Computed values

Au1 Na1 Se2(010) surface (space group P2₁/c, No. 14), slab thickness = 12.5 Å
functional: r²SCAN
average nearest-neighbor distance: 2.578 angstrom
film thickness t from the outermost nuclear positions: 11.18 angstrom
minimum atomic pair distance r_min: 2.360 angstrom

Pt1 Pu2(001) surface (space group Pnma, No. 62), slab thickness = 18.4 Å
functional: GGA-PBEsol
average nearest-neighbor distance: 2.878 angstrom
film thickness t from the outermost nuclear positions: 16.81 angstrom
minimum atomic pair distance r_min: 2.782 angstrom

Pd4 Pt5(001) surface (space group Immm, No. 71), slab thickness = 5.8 Å
functional: r²SCAN
average nearest-neighbor distance: 2.720 angstrom
film thickness t from the outermost nuclear positions: 3.940 angstrom
minimum atomic pair distance r_min: 2.698 angstrom

La2Sc (space group R32), (10-10) surface, 3.6 Å film
functional: r²SCAN
average nearest-neighbor distance: 3.327 angstrom
film thickness t from the outermost nuclear positions: 2.206 angstrom
minimum atomic pair distance r_min: 3.266 angstrom